First-principles data

With r²SCAN, we obtain for VReSe2Te2 (space group P-6m2) (on the lattice of MoReSe2Te2) an average DOS within approximately ±0.2 eV of the Fermi level of 0.404 states/eV per atom, a spin polarization around the Fermi energy of 17.97 % and a max. atomic spin moment ms of 1.070 μB.
Calculations on Mg3STe2 (space group Imm2, orthorhombic) with DFT-LDA yield a directional harmonic mean hole mass ⟨1/mh*⟩⁻¹ of 0.687 m0.
Calculations on K6O2ClBr (space group Cmmm, orthorhombic) with HSE yield a ΔEf of -1.4 eV/atom.
With HSE, we obtain for Hf2Nb7C6 (space group P1, triclinic) (remark: doubtful: it includes the strain energy of another functional's geometry) a ΔEf of -0.8 eV/atom.
Calculations on Bi2Si3O9 (space group P63/m, hexagonal) with DD-RSH-CAM yield a calculated Eg of 6.5 eV.
Calculations on MnPd3Cu4 (space group Immm, orthorhombic) with r²SCAN yield a ΔEf of -0.2 eV/atom.
With Stillinger-Weber (force field), we obtain for CdZn2HgS4 (space group I-4, tetragonal) an elastic stiffness c44 of 32.91 GPa, a Hill-averaged Poisson ratio of 0.329, a speed of sound (longitudinal, polycrystalline) of 4.573 km s⁻¹, a polycrystalline shear wave velocity of 2.308 km s⁻¹ and an elastic Debye temperature θD of 273.8 K.
Calculations on LiO2Br (space group P42/ncm, tetragonal) with RS-DDH yield a calculated smallest direct gap of 3.774 eV.
Calculations on Sn8Se5STe2 (space group F222, orthorhombic) with DFT-LDA (remark: doubtful: it includes the strain energy of another functional's geometry) yield a ΔEf of -0.4 eV/atom.
Calculations on wurtzite GaAs with GGA-PBEsol yield an onset of the high-absorption region (α ≥ 10/μm) of 1.946 eV, a spectral reflectance at 589 nm of 40.22 %, a refractive index n (λ = 589 nm) of 4.358, an extinction coefficient at 589 nm of 0.671, a refractive index n (λ = 193 nm) of 1.015 and an extinction coefficient at 193 nm of 2.556. Experimentally, GaAs (F-43m) has a refractive index of 3.3 (298 K).
With HSE, we obtain for Na2ZnSiTe4 (space group I-4, tetragonal) a ΔEf of -0.6 eV/atom.
Calculations on ThSeF2 (space group Pmmn, orthorhombic) with HSE (remark: doubtful: it includes the strain energy of another functional's geometry) yield a ΔEf of -3.4 eV/atom.